Relaxed structures from a DFT study of the gas-phase ligand exchange SiBr4 + Al(C2H5)3 → SiBr3CH2CH3 + Al(C2H5)2Br

They can include metastable forms and fragments. Learned potentials proposed many of the starting structures.

The products' complex (1 Al, 4 Br, 6 C, 15 H and 1 Si atoms, singlet), relaxed in ωB97X-D3(BJ):
27
pbc="F F F"
Br 2.105 2.581 3.114
Si 0.327 1.932 2.005
Br -2.787 0.332 0.127
Br 0.714 -0.241 1.571
Br -1.408 2.052 3.315
Al -0.974 -0.969 -0.416
C 0.047 -0.346 -1.959
H -0.546 -0.626 -2.851
H 0.079 0.756 -1.979
C 1.461 -0.934 -2.072
H 1.985 -0.607 -2.987
H 1.442 -2.037 -2.088
H 2.095 -0.643 -1.217
C -1.05 -2.825 0.179
H -0.018 -3.22 0.244
H -1.527 -3.41 -0.631
C -1.798 -3.057 1.5
H -2.839 -2.703 1.436
H -1.825 -4.121 1.788
H -1.33 -2.506 2.333
C 0.136 2.852 0.422
H -0.715 2.393 -0.107
H -0.179 3.875 0.692
C 1.406 2.865 -0.436
H 2.226 3.397 0.07
H 1.755 1.845 -0.656
H 1.218 3.366 -1.397

The reactants' complex (1 Al, 4 Br, 6 C, 15 H and 1 Si atoms, singlet), relaxed in ωB97X-D3(BJ):
27
pbc="F F F"
Br 2.567 0.068 2.58
Si 0.58 -0.44 3.287
Br -0.92 0.291 1.839
Br 0.363 -2.59 3.498
Br 0.176 0.548 5.184
Al 0.2 -0.173 -0.701
C 1.511 1.295 -0.795
H 2.509 0.927 -0.496
H 1.604 1.518 -1.878
C 1.188 2.598 -0.049
H 1.915 3.401 -0.263
H 1.189 2.451 1.044
H 0.191 2.986 -0.314
C 0.782 -2.02 -0.351
H 1.437 -2.061 0.538
H 1.443 -2.323 -1.187
C -0.37 -3.026 -0.214
H -0.978 -3.068 -1.133
H -0.024 -4.053 -0.004
H -1.06 -2.747 0.601
C -1.579 0.079 -1.506
H -1.51 -0.302 -2.544
H -2.304 -0.596 -1.015
C -2.122 1.516 -1.529
H -3.107 1.596 -2.022
H -2.243 1.926 -0.51
H -1.438 2.198 -2.059
